DFT results

We ran GGA-PBEsol on SiN2 (Pa-3) (+2.4% uniaxial strain along [001], other dimensions held) (remark: doubtful) and found that its directional harmonic mean hole mass ⟨1/m_h*⟩⁻¹ is 0.696 m_0.
We ran GGA-PBEsol on Ba2GeO4 (P21/c) (on the lattice of Sr2GeO4) and found that its directional harmonic mean hole mass ⟨1/m_h*⟩⁻¹ is 1.845 m_0.
When Bi₂GeO₅ (Cmc2₁, No. 36) is calculated with GGA-PBEsol, the directional harmonic mean hole mass ⟨1/m_h*⟩⁻¹ is 1.467 m_0.
When Na₂AlGaSSe₃ (P1, No. 1) is calculated with AM05, the directional harmonic mean hole mass ⟨1/m_h*⟩⁻¹ is 0.613 m_0.